Calculated properties

Compound & Symmetry & System & Method & Remark & Result \\
\hline
amorphous Al2O3 with 7.2 OH per nm² & - & reaction C2H2N3* + H* → triazole at a full inhibitor layer of 1,2,4-triazole (bound by triazole + OH* → C2H2N3* + H2O; 2.7 per nm²), 1.11 nm² cell & transition-state theory on optB88-vdW//r²SCAN+rVV10 & r2SCAN+rVV10 missed its lab check on layers' densities and losses; one patch of a glass that a learned potential made; the slab has a lower form; with estimated vibrations & log10 of the net rate per site in s⁻¹, ignoring competing reactions (150 °C) -14.5; log10 of the net rate per site in s⁻¹, ignoring competing reactions (250 °C) -8.4; log10 of the net rate per site in s⁻¹, ignoring competing reactions (350 °C) -4.5; log10 of the net rate per site in s⁻¹, ignoring competing reactions (450 °C) -1.8 \\
unsupported w-GaN(10-10) film (P6_3mc, 8 cation layers) & - & zero adsorbate coverage & r²SCAN+rVV10 & not checked against measurements & spacing between cation layers 1 and 2 (counted from the surface, mean of both faces) 2.683 Å; spacing between cation layers 2 and 3 (counted from the surface, mean of both faces) 2.744 Å; spacing between cation layers 3 and 4 (counted from the surface, mean of both faces) 2.752 Å; spacing between cation layers 4 and 5 (counted from the surface, mean of both faces) 2.753 Å \\
gaseous SnMe2(NH2)2 & - & name: diamidodimethyltin & ωB97M-V//ωB97X-D3(BJ) & not checked against measurements; the ion is at best metastable & adiabatic electron affinity -0.39 eV; anion vertical detachment energy 0.86 eV \\
Au & Fm-3m & free-standing 1.43 nm thick (111) film, 6 atomic layers, 300 K, current along [1-21] & PBEsol on rescaled r²SCAN geometries & not checked against measurements & ballistic conductance per width 15.9 G₀/nm; ballistic conductance per cross-sectional area 0.869 ×10¹⁵ S/m²; ratio to the bulk's ballistic conductance per area 0.984; ratio to the bulk's conductivity (at the same constant relaxation time) 0.973 \\
Ru(EtCp)2 adsorbed on bare RuO2(110) & - & non-dissociative adsorption, θ = 0.85 nm⁻² & r²SCAN+rVV10 & this method missed its lab check; the slab's magnetism is unchecked; the slab's magnetism is probably much exaggerated & adsorption energy (negative if bound) -1.83 eV \\
low-density amorphous InGaZnO$_{4}$ (4.75 g/cm³) & - & O atom (of a hydroxyl; neighbours Zn at 2.08 Å (which has 4 O), In at 2.20 Å (5 O), In at 2.21 Å (6 O); H at 0.975 Å; 0.98 Å from the defect) at interstitial H (charge -1; as a hydroxyl; nearest metals In at 2.5 Å, Zn at 2.5 Å, In at 2.8 Å, Ga at 2.9 Å and In at 3.0 Å) & r²SCAN ΔSCF & a learned potential made the glass; metals trap two of the electrons, and in HSE06 such forms are almost never as stable as charge +1; without the cell's charged background, about 0.2 eV higher per unit of positive charge & core-level O 1s binding-energy shift (relative to its element's mean in the defect-free film) 1.61 eV \\
AlCl adsorbed on hydroxylated α-cristobalite SiO$_{2}$(101) with 4.9 single Si–OH groups per nm² & - & non-dissociative adsorption, θ = 0.61 nm⁻² & rev-vdW-DF2//r²SCAN+rVV10 & the same calculation in r2SCAN+rVV10 missed its lab check; at best metastable, as a reacted form is lower in r2SCAN+rVV10 & adsorption energy (negative if bound) -0.61 eV \\
La$_{2}$Ni$_{2}$In & Pbam & at the r2SCAN equilibrium geometry, lattice constants ordered c < a < b & r²SCAN + Boltzmann transport with a constant mean free path & this method missed its lab check; so anisotropic that a polycrystal's value can lie far from the mean & apparent carrier density from the size of the mean Hall coefficient at 295 K 1.79 ×10²² cm⁻³; Hall mobility at 295 K per nm of mean free path 1.62 cm²/(V s) \\
HI* → H* + I* on Al/Rh-terminated RhAl(110) & - & - & optB88-vdW//rev-vdW-DF2 & the same calculation in rev-vdW-DF2 missed its lab check; the saddle is mainly another motion than the bond's breaking & activation barrier from the adsorbed reactant 0.01 eV; energy of the transition state relative to the gas-phase reactant -0.62 eV \\
HN(CH$_{3}$)$_{2}$ on Si-terminated tetragonal MoSi$_{2}$(112) with 14.5 preadsorbed Si atoms/nm² & - & lateral cell area: 1.24 nm² & rev-vdW-DF2 & this method missed its lab check on clean surfaces; the surface itself rearranges; the layer rearranges into a higher form than its reference, and a lower one may exist; the layer is metastable & adsorption energy (negative if bound) -1.39 eV; change in adsorption energy from the clean surface (positive if weaker) 0.02 eV \\
gas-phase ion-pair dissociation e⁻ + MoO$_{2}$Cl$_{2}$(OH$_{2}$) → MoOCl$_{2}$(OH$_{2}$)⁺ + O⁻ + e⁻ & - & - & B2GP-PLYP-D3(BJ)//ωB97X-D3(BJ) & not checked against measurements & thermochemical threshold energy at 0 K 12.45 eV \\
the reaction CH3C* + O* → CH2C* + OH* on Cu(111) & - & - & optB88-vdW//rev-vdW-DF2 & not checked against measurements & reaction energy (each species adsorbed separately) -0.27 eV \\
reaction Ir(C2H4)2Cp(g) + 2 Al(C2H5)3(g) → IrAl(s) + Al(C2H5)2Cp(g) + 5 C2H4(g) + C2H6(g) + H2(g) & - & - & CCSD(T) with measured sublimation enthalpies and rev-vdW-DF2's formation energy of the solid & - & reaction enthalpy at 298 K -0.27 eV \\
dissociation of adsorbed Ta(NH$_{2}$)(HF)F to adsorbed Ta(NH$_{2}$)F and HF on N-terminated ε-TaN(10-11) & - & - & harmonic transition-state theory on r²SCAN+rVV10//rev-vdW-DF2 & the same calculation in rev-vdW-DF2 missed its lab check on barriers; freeing the products takes more than this barrier; a reactant or product has no intact minimum & log10 of the forward rate constant in s⁻¹ (200 °C) 11.4; log10 of the forward rate constant in s⁻¹ (300 °C) 11.7; log10 of the forward rate constant in s⁻¹ (400 °C) 11.9 \\
elementary step N$_{2}$H$_{4}$(ad) → NH$_{2}$NH(ad) + H(ad) on acac-modified Ru(0001) (ligand density 2.5 nm⁻²) & - & 1.59 nm² cell, acac: acetylacetonate & rev-vdW-DF2 & the barrier may be too high, as the path starts above the reactants' lowest state & N-H distance in the transition state (breaking bond) 1.41 Å; magnitude of the transition state's imaginary frequency (rigid slab) 1305 cm-1; net Bader charge on the adsorbate in the transition state -0.04 e; zero-point correction to the forward barrier -0.27 eV \\
Cl substituting for W at the (114)[1-10] symmetric tilt grain boundary in C11b WSi2 & - & one solute atom per 0.82 nm² & DFT-r2SCAN & not checked against measurements; the solute relaxes over 1 Å off that site & segregation energy from a substitutional site in bulk WSi2 (negative if bound) (most stable site) -2.35 eV \\
single gas-phase pair of neutral Fe and Re atoms & - & lowest state found, referenced to the free atoms & scalar-relativistic ωB97M-V & not checked against measurements; lacks spin-orbit coupling, which matters here & interaction energy (1 Å apart) 129.8 eV; interaction energy (1.1 Å apart) 76.00 eV; interaction energy (1.2 Å apart) 43.93 eV; interaction energy (1.3 Å apart) 25.04 eV; interaction energy (1.4 Å apart) 14.15 eV; interaction energy (1.5 Å apart) 8.067 eV \\
bare NiSi(010) slab cut from the Pnma cell with b as its shortest edge & - & reaction Ru(tmm)(CO)3 → Ru(tmm)(CO)2* + CO* (Ru(tmm)(CO)3 = tricarbonyl(trimethylenemethane)ruthenium) at a full inhibitor layer of aniline (bound by aniline → C6H6N* + H*; 2.7 per nm²), slab cell with a surface area of 1.13 nm² & rev-vdW-DF2//r²SCAN+rVV10 & not checked against measurements; from a constrained structure, not a true saddle; the slab has a lower form & transition-state energy (relative to the separated reactants) 0.62 eV; activation barrier (from the adsorbed state) 1.29 eV; shift of the transition-state energy by the inhibitor (inhibited less uninhibited surface, each at its best site) 1.77 eV \\
pyrrole adsorbed on Mo(110), with half a layer of O in threefold hollows (2×1) & - & non-dissociative adsorption, θ = 0.89 nm⁻² & r²SCAN+rVV10 & - & net Bader charge on the adsorbate 0.18 e; work function change on adsorption -0.84 eV \\
perovskite BaTiO3 with 2 Y for Ti and 1 O vacancy in 8 formula units & - & lowest arrangement found, stress-free, space group P1, pseudocubic axes a ≤ b ≤ c & DFT-PBEsol & not checked against measurements & lattice constant a 4.083 Å; lattice constant b 4.086 Å; lattice constant c 4.112 Å; volume per formula unit 68.59 Å³; mean bond angle at the anions that join octahedra 169.7 degrees; largest deviation of a cell angle from 90° 0.3 degrees \\
pseudomorphic Au on Ir(110) & - & 2 monolayers & r²SCAN+rVV10 & - & work function 5.01 eV; shortest distance from the first layer to substrate Ir 2.85 Å; Bader charge per atom of the first layer -0.04 e; magnitude of the top layer's Hirshfeld spin moment per atom 0.00 μB; top layer's d-band centre relative to the Fermi level -3.56 eV \\
amorphous mixed oxide of indium, gallium and zinc in the atomic proportions 4:2:3 & - & O atom (bonded to 2 Ga and 2 Zn; 3.75 Å from the defect) at interstitial H (charge -1; as a hydroxyl; nearest metals In at 2.6 Å, In at 2.7 Å, In at 2.8 Å, In at 2.8 Å and Zn at 3.1 Å) & DFT-r2SCAN & not checked against measurements; a learned potential made the glass; it may ionize in a larger cell; metals trap two of the electrons, and in HSE06 such forms are almost never as stable as charge +1; includes a lasting rearrangement of the glass; without the cell's charged background, about 0.2 eV higher per unit of positive charge; with the core hole its sign may differ & initial-state O 1s binding-energy shift (relative to its element's mean in the defect-free film) 0.54 eV; initial-state O 1s binding-energy shift (relative to the same atom without the defect) -0.10 eV \\
gaseous ZrH & - & name: zirconium monohydride & B2GP-PLYP-D3(BJ)//ωB97X-D3(BJ) & not checked against measurements; spin-contaminated & anion vertical detachment energy 0.71 eV \\
atomic H adsorbed on bare CoSi2(111), ending in a Si-Co-Si trilayer & - & θ = 0.91 nm⁻² & vdW-DF2 & not checked against measurements & adsorption energy (negative if bound) -2.62 eV; adsorption energy (against half a free H2 molecule) -0.17 eV \\